1. magnesium cluster (n = 5) on a monolayer MoSe2 support, lowest-energy structure found, unreacted with the surface: r²SCAN+rVV10 (remark: this method missed its lab check; a larger cell may hold a lower, longer shape) E_detach (one atom to an isolated adatom) 0.73 eV
2. 4-atom Fe cluster on bare β-Si3N4(0001), lowest-energy structure found, unreacted with the surface: PBEsol (remark: the same calculation in r2SCAN+rVV10 missed its lab check; an atom lies within the surface; includes a change of depth between the clusters; the surface is metastable, as it has a lower form) E_detach (one atom to an isolated adatom) 0.02 eV
3. clean TiC(100) surface with an adsorbed Al_6 cluster, lowest-energy structure found, unreacted with the surface: RPBE (remark: the same calculation in r2SCAN+rVV10 missed its lab check; a much lower form may have been missed; a larger cell may hold a lower, longer shape) E_detach (one atom to an isolated adatom) 1.52 eV
4. a 6-atom Pt cluster on bare NiAl(110), lowest form found, unreacted with the surface: RPBE (remark: the same calculation in r2SCAN+rVV10 missed its lab check; a larger cell may hold a lower, longer shape; rests on an intact structure that is metastable against reacting with the surface) E_detach (one atom to an isolated adatom) 0.21 eV
5. 5-atom rhodium cluster on the α-cristobalite SiO2(101) surface functionalized with 4.9 NH2 groups per nm², lowest-energy structure found, unreacted with the surface: r²SCAN+rVV10 (remark: this method missed its lab check; may include a change of the surface itself; rests on an intact structure that is metastable against reacting with the surface; the surface is metastable, as it has a lower form) E_detach (one atom to an isolated adatom) 1.57 eV